Computed values

Sr2ZrTaO6 [C2/m], (001) facet, terminated by half a layer of Ta over 2 O
functional: r2SCAN meta-GGA
E_surf: 1.43 J/m2